First-principles data

crystal; space group; system; theory; remark; calculated largest spacing between adjacent energy levels near the Fermi level [eV]; calculated E_gap (HOMO-LUMO) [eV]
BeZn₃Te₄; No. 215; gallium dopant on a zinc site (Ga_Zn), 1/12 substitution; PBEsol; -; 1.075; 0.000
Ge4Si3; I-4m2; -; PBEsol; -; 0.236; 0.236
CaGeO3 perovskite; Pnma; -; PBEsol+D3(BJ); -; 2.329; 2.329
AuGaSe2; Cc; neutral Au vacancy, 32-atom cell; vdW-DF3-opt2; -; 1.159; 0.000
ZrTiSi₂O₈; No. 8; -; r²SCANh; -; 4.445; 4.445
Ga₂TeS; -; neutral sulfur vacancy (V_S) in a sheet, 32-site supercell; HISS; -; 1.344; 1.344
Al₈PAs₅Sb₂; No. 8; neutral aluminum vacancy (V_Al) (site 3 of 8), 32-site supercell; PBEsol; doubtful: the moment doesn't fit the electron count, so bands are partly filled on this k-mesh; 0.881; 0.000
SrAgP; P63/mmc; Cs substituting for Sr, 1 in 18; r2SCAN; -; 0.600; 0.000